Simulation summary

We ran r2SCAN on CdTe2 [Pa-3] (carriers: holes, per-atom: 0.1) and found that its r2SCAN superconducting transition temperature at a doping of 0.1 holes per atom is 0.0 K, its superconducting critical temperature T_c at a hole doping of 0.1 per atom (anisotropic theory, r2SCAN) is 0.0 K, its e-ph coupling parameter for 0.1 doped holes per atom using the r²SCAN functional is 0.23 and its logarithmic average frequency of the Eliashberg function α²F(ω) from r2SCAN with 0.1 doped holes per atom is 8.8 meV. When tetragonal Hg2SiSe4 [I-4] (carriers: holes, per-atom: 0.1) is calculated with r2SCAN, the r2SCAN superconducting transition temperature at a doping of 0.1 holes per atom is 2.6 K, the superconducting critical temperature T_c at a hole doping of 0.1 per atom (anisotropic theory, r2SCAN) is 2.8 K, the e-ph coupling parameter for 0.1 doped holes per atom using the r²SCAN functional is 0.71 and the logarithmic average frequency of the Eliashberg function α²F(ω) from r2SCAN with 0.1 doped holes per atom is 7.2 meV.